Calculated properties

hexagonal Ru₃Zn [P6̄m2], +2% biaxial strain in the (10-10) plane, other dimensions held by r2SCAN+SOC => calculated band-gap energy 0.00 eV